First-principles data

compound & case & method & ¹¹B quadrupolar coupling constant C$_Q$ [MHz] & Voronoi atomic spin population ρ [electrons] \\
\hline
c-BN & $\mathrm{V_{B}}$–$\mathrm{O_{N}}$, charge 0, spin 1, about C3v symmetry, nucleus: B with 4 N at 1.52 to 1.58 Å, 1.52 Å from the atom with the most spin, mean of 6 alike & r²SCAN on HSE06 geometries & -0.48 & -0.004 \\